Sr2Cu2SiGe3 in Pm, No. 6 / PET-MAD-S 1.6 (machine-learned potential) (remark: doubtful: this method may have relaxed the cell to another structure than the given one) / mixing energy relative to SrCuSi2 and SrCuGe2 in the Cmcm structure: 8.988 meV per atom
Sr4Cu4Si3Ge5 in Cm, No. 8 / BLYP (remark: doubtful: it includes the strain energy of another functional's geometry) / mixing energy relative to SrCuSi2 and SrCuGe2 in the Cmcm structure: 3.283 meV per atom